Si(111), with one H on each top Si atom, after 5.2 exchanges per nm² of H for F, one impact of a neutral 25 eV Ar atom, incident along the normal, aimed at a point 0.1 Å from the highest Si atom, on a line that passes 0.10 Å from H 1.5 Å above the top and 0.10 Å from Si at the top, slab at 0 K | r²SCAN (remark: not checked against measurements; one trajectory, not a mean) | E(relaxed slab) + E(departed species at rest) − E(initial slab) − E(free projectile): 9.15 eV